Simulation summary

O monovacancy near the interface of ZnO(112̄0) capped with amorphous Al₂O₃, 3.8 Å into the ZnO from interface 1, total charge 0, reaction: the O vacancy + H2 → 2 H on its cations by r2SCAN+rVV10 (remark: one path at one site in one model; not checked against measurements) -> energy of the initial state relative to the neutral site alone and H2 in the gas 1.66 eV, energy of the transition state relative to the neutral site alone and H2 in the gas 1.90 eV, energy of the final state relative to the neutral site alone and H2 in the gas 0.36 eV
interface-adjacent O vacancy for o-Hf₀.₅Zr₀.₅O₂(100) on a-SiO₂, 0.3 Å into the orthorhombic Hf0.5Zr0.5O2 from interface 2, total charge 0, reaction: the O vacancy + H2 → 2 H on its cations by HISS (remark: one path at one site in one model; an end point may not be fully relaxed; not checked against measurements) -> energy of the initial state relative to the neutral site alone and H2 in the gas 0.02 eV, energy of the transition state relative to the neutral site alone and H2 in the gas 0.87 eV, energy of the final state relative to the neutral site alone and H2 in the gas -0.75 eV
missing O atom near the interface of amorphous ZrO₂ with amorphous Al₂O₃, 5.2 Å into the amorphous Al2O3 from interface 1, total charge 0, reaction: the O vacancy + H2 → 2 H on its cations by r2SCAN+rVV10 (remark: one path at one site in one model; not checked against measurements) -> energy of the initial state relative to the neutral site alone and H2 in the gas 0.60 eV, energy of the transition state relative to the neutral site alone and H2 in the gas 1.13 eV, energy of the final state relative to the neutral site alone and H2 in the gas -0.91 eV
an O vacancy near the interface of La-doped HfO2/SiO2 on Si(001), 1.0 Å into the amorphous HfO2 from interface 2, the first interface of SiO2 with HfO2, total charge 0, reaction: the O vacancy + H2 → 2 H on its cations by HSE06 hybrid DFT (remark: one path at one site in one model; not checked against measurements) -> energy of the initial state relative to the neutral site alone and H2 in the gas 0.25 eV, energy of the transition state relative to the neutral site alone and H2 in the gas 0.75 eV, energy of the final state relative to the neutral site alone and H2 in the gas -0.34 eV